First-principles data

According to rev-vdW-DF2, the band of the antisymmetric C-H stretch of CH3 bonded to C (3 modes per cell) at the reacting site after the step O-H* + AlEt3 → O-AlEt2* + C2H6 on hydroxylated m-HfO₂(-111) surface (OH coverage: 2.3 nm⁻² terminal, 2.3 nm⁻² bridging) (cell area 1.3 nm²) (remark: the product may have lower forms) has an avg. bond length (stretching bonds) of 1.104 Å.